First-principles data

formula	space group	case	theory	result
Sc<sub>10</sub>In<sub>3</sub>Te<sub>3</sub>	P-62m	neutral V<sub>Sc</sub> (next to 3 In, 10 Sc and 2 Te), 32-atom cell	DFT-PBEsol	N(E) within ~0.4 eV of E<sub>F</sub> 0.941 states/eV per atom
Zr5Ga4	P63/mcm	-	DFT (LDA)	N(E) within ~0.4 eV of E<sub>F</sub> 0.919 states/eV per atom
Ta<sub>3</sub>MoAs<sub>4</sub>P<sub>4</sub>	Cm	neutral V<sub>Ta</sub> (next to 5 As, 3 P and 3 Ta), 36-atom cell	optB88-vdW	N(E) within ~0.4 eV of E<sub>F</sub> 0.344 states/eV per atom
Sc<sub>2</sub>Te	I4/mmm	In<sub>Sc</sub> (5-fold site), 1 in 20	hybrid DFT (HSE06)	N(E) within ~0.4 eV of E<sub>F</sub> 0.746 states/eV per atom
Ta<sub>10</sub>CoIr	C2/m	-	DFT (LDA)	N(E) within ~0.4 eV of E<sub>F</sub> 0.789 states/eV per atom; spin polarization near E<sub>F</sub> 1.05 %; largest atomic spin magnetic moment 0.359 μ_B
Ti<sub>3</sub>Cu<sub>3</sub>S<sub>8</sub>	R-3m	neutral Ti<sub>Cu</sub> (4-fold site), 28-atom cell	DFT-PBEsol	N(E) within ~0.4 eV of E<sub>F</sub> 0.458 states/eV per atom
Ti<sub>4</sub>Pd<sub>3</sub>Pt	Fmm2	-	mBEEF	N(E) within ~0.4 eV of E<sub>F</sub> 0.992 states/eV per atom
Ca2PtSi	R3m	neutral Si vacancy, 28-atom cell	DFT-PBEsol	N(E) within ~0.4 eV of E<sub>F</sub> 0.668 states/eV per atom
TiTa<sub>3</sub>W<sub>2</sub>N<sub>6</sub>	P3m1	P<sub>N</sub> (site 4 of 6), 5.56% P	v2-sregTM	N(E) within ~0.4 eV of E<sub>F</sub> 0.350 states/eV per atom; spin polarization near E<sub>F</sub> -9.18 %; total spin moment m<sub>s</sub> of the cell 1.325 μ_B; largest atomic spin magnetic moment 0.275 μ_B
Ag<sub>3</sub>O	P-31m	neutral V<sub>Ag</sub>, 24-atom cell	DFT (LDA)	N(E) within ~0.4 eV of E<sub>F</sub> 0.365 states/eV per atom
ScRhNiZn	F-43m	-	DFT (LDA)	N(E) within ~0.4 eV of E<sub>F</sub> 0.482 states/eV per atom
phi-AgIn<sub>2</sub>	-	Cu<sub>Ag</sub>, 1 in 8	DFT-PBEsol	N(E) within ~0.4 eV of E<sub>F</sub> 0.375 states/eV per atom
Fe<sub>11</sub>Si<sub>5</sub>	Pm-3m	Ru<sub>Fe</sub> (next to 3 Fe and 5 Si), 1 in 22	DFT-PBEsol	N(E) within ~0.4 eV of E<sub>F</sub> 0.766 states/eV per atom; spin polarization near E<sub>F</sub> 37.14 %; total spin moment m<sub>s</sub> of the cell 24.38 μ_B; largest atomic spin magnetic moment 2.569 μ_B
Fe<sub>2</sub>Pt	Fd-3m	-	optB88-vdW	N(E) within ~0.4 eV of E<sub>F</sub> 0.881 states/eV per atom; spin polarization near E<sub>F</sub> -4.91 %; largest atomic spin magnetic moment 2.346 μ_B
Mg3Sc3CuGe2	P31m	Sb substituting for Ge, 1 in 6	r2SCAN-L	N(E) within ~0.4 eV of E<sub>F</sub> 0.539 states/eV per atom
Pt<sub>2</sub>Pd<sub>5</sub>Al	Pbam	neutral V<sub>Pt</sub>, 32-atom cell	DFT (r2SCAN)	N(E) within ~0.4 eV of E<sub>F</sub> 0.963 states/eV per atom
TiMo<sub>3</sub>S<sub>2</sub>Se<sub>6</sub>	Cm	-	HSE06+D3(BJ)	N(E) within ~0.4 eV of E<sub>F</sub> 0.161 states/eV per atom
TaPd<sub>3</sub>	P2<sub>1</sub>/m	Ni<sub>Pd</sub> (site 4 of 4), 1 in 24	rMS-RPBEl	N(E) within ~0.4 eV of E<sub>F</sub> 0.425 states/eV per atom
Ti<sub>3</sub>MoC<sub>4</sub>	R-3m	neutral Ti<sub>Mo</sub>, 32-atom cell	mBEEF	N(E) within ~0.4 eV of E<sub>F</sub> 0.243 states/eV per atom
Ba2MgZn3Si4	P-4m2	Li substituting for Zn (4-fold site), 1 in 12	DFT-PBEsol	N(E) within ~0.4 eV of E<sub>F</sub> 0.273 states/eV per atom
Pd<sub>3</sub>Ag<sub>13</sub>	Amm2	Au<sub>Ag</sub> (site 4 of 7), 1 in 26	hybrid DFT (HSE06)	N(E) within ~0.4 eV of E<sub>F</sub> 0.207 states/eV per atom
Mo<sub>7</sub>Cr	R-3m	W<sub>Cr</sub>, 1 in 4	DFT-PBEsol	N(E) within ~0.4 eV of E<sub>F</sub> 0.722 states/eV per atom
La<sub>8</sub>IrPt<sub>5</sub>	I-4	-	r2SCAN+SOC	N(E) within ~0.4 eV of E<sub>F</sub> 0.819 states/eV per atom
Ca<sub>3</sub>Pd<sub>4</sub>Al<sub>4</sub>	I-42m	neutral Al<sub>Pd</sub>, 33-atom cell	hybrid DFT (HSE06)	N(E) within ~0.4 eV of E<sub>F</sub> 0.361 states/eV per atom